Calculated properties

Compound  System  Theory  Remark  Result
conversion of adsorbed HCOOH to adsorbed CHOH plus adsorbed oxygen on Ru(0001) covered beforehand by 2.9 TMM per nm²  1.02 nm² cell, tmm: trimethylenemethane  RPBE//rev-vdW-DF2  not checked against measurements; an adsorbed state may be short-lived  ΔE of reaction with adsorbates at infinite separation -0.04 eV
HCOOH* → HCOO* + H* on Ir(211) precovered with 1.8 CH2CHCH2/nm²  supercell area of 1.09 nm²  rev-vdW-DF2  not checked against measurements  ΔE of reaction with adsorbates at infinite separation -1.14 eV
the reaction AlCl3* → AlCl2* + Cl* on Ni(111)  -  rev-vdW-DF2  this method puts whole depositions too far uphill  ΔE of reaction with adsorbates at infinite separation -0.24 eV
non-crystalline Zr2Al2O7  reaction Al-O + H2 → Al-H + H-O of one molecule with one Al-O bond, for a representative 1.73 Å bond between the Al under attack (bound to 4 O) and the leaving-group O (bound to 2 Al and 1 Zr, at 117° and 130° to the bond)  PBE0-D3(BJ) on r2SCAN+rVV10 geometries  the same calculation in r2SCAN+rVV10 missed its lab check on reaction energies; a learned potential made the glass; the search is unsure in glasses with a metal; the attacked bond doesn't fully break  energy change on reaction, starting from the free gas and the gas-free glass (negative when favoured) 1.04 eV